At the DFT-r2SCAN level, Ca7Ni4Si13 (P4/m, no. 83) shows an ωp of 2.43 eV, an rms band velocity at the Fermi level of 3.25 ×10⁵ m/s, a ρ0λ product of 29.1 ×10⁻¹⁶ Ω m², a plasma frequency along the direction where it is lowest of 1.65 eV, a maximum plasma energy ħω_p of 3.51 eV and a figure of merit ρλ along the optimal transport axis of 14.8 ×10⁻¹⁶ Ω m².